DFT results

Formula & Case & Theory & Remark & Smallest bonded Y–O distance [Å] & Largest bonded Y–O distance [Å] & Smallest bonded Y–F distance [Å] & Largest bonded Y–F distance [Å] \\
\hline
F-terminated bixbyite Y$_{2}$O$_{3}$(111) (9.3 F nm⁻²) & surface Y atom (bonded to 3 O and 3 F; 1.0 Å below the surface's top heavy atom; one of 2 alike) & r2SCAN+rVV10 & one of several forms of this termination & 2.18 & 2.25 & 2.30 & 2.41 \\